First-principles data

compound	case	theory	remark	result
SiGe:Be (F-43m, N_Be = 3.7×10²⁰ cm⁻³, 1.56% of Si sites)	periodically doped ordered alloy, neutral impurities, r2SCAN cell parameters from before doping, excluding SOC	r²SCAN	not checked against measurements	Fermi velocity relative to that of the undoped band, corrected for supercell zone folding 0.97; unfolded-band spectral weight at kF 75 %; Be band character at EF 3.5 %; projected weight of the undoped band on the atom to be replaced, at the Fermi surface 0.6 %
GaSb (F-43m) with a substitutional beryllium concentration of 1.1×10²¹ cm⁻³ (6.25% of the gallium sublattice)	neutral dopant repeated periodically, cell clamped at the dopant-free r2SCAN+rVV10 lattice, SO coupling ignored	TASK on r2SCAN geometries	not checked against measurements	Fermi velocity relative to that of the undoped band, corrected for supercell zone folding 0.99; unfolded-band spectral weight at kF 98 %; Be band character at EF 1.1 %; projected weight of the undoped band on the atom to be replaced, at the Fermi surface 1.5 %
GaSb:Se (F-43m, N_Se = 5.5×10²⁰ cm⁻³, 3.12% of Sb sites)	neutral dopant repeated periodically, cell clamped at the dopant-free r2SCAN+rVV10 lattice, SO coupling ignored	LAK on r2SCAN geometries	not checked against measurements; the mass is rough, as the band is strongly mixed	Fermi velocity relative to that of the undoped band, corrected for supercell zone folding 0.88
AlSb (F-43m) with a substitutional magnesium concentration of 1.1×10²¹ cm⁻³ (6.25% of the aluminum sublattice)	neutral dopant repeated periodically, cell clamped at the dopant-free r2SCAN+rVV10 lattice, SO coupling ignored	TASK on r2SCAN geometries	not checked against measurements	Fermi velocity relative to that of the undoped band, corrected for supercell zone folding 0.93; unfolded-band spectral weight at kF 83 %; Mg band character at EF 0.9 %; projected weight of the undoped band on the atom to be replaced, at the Fermi surface 0.8 %